First-principles data

Compound  Space group  Functional  Remark  Energy of mixing from Cs3Ag2Cl3Br2 and Cs3Ag2Cl3I2 in the I4/mmm structure [meV/atom]
tetragonal Cs3Ag2Cl3IBr  I-4m2  DFT-HSE06  doubtful: the cell and its end members may not have kept one structure  -1.370